Calculated properties

1. (210) NbCdBa2O6 surface (space group Fm-3m): r2SCAN electron work function 5.21 eV
2. (011) Sc4Ca2O7 surface (space group P-1): r2SCAN electron work function 3.03 eV
3. (01-11) Ga2Ir2Si surface (space group P-3m1): PBEsol electron work function 4.82 eV
4. (210) WV2Ti surface (space group Fm-3m): r2SCAN electron work function 3.79 eV
5. (112) Pd2BaSb2 surface (space group P4/nmm): r2SCAN electron work function 3.72 eV
6. (210) GaLu3N surface (space group Pm-3m): r2SCAN electron work function 3.41 eV
7. (110) AlPtLi2 surface (space group F-43m): r2SCAN electron work function 3.87 eV
8. (110) fluorite-type Ga2Au surface: r2SCAN electron work function 4.41 eV